DFT results

Within DFT-PBEsol, a freestanding sheet of ReMoS4 is found to have an ionization energy of 4.67 eV.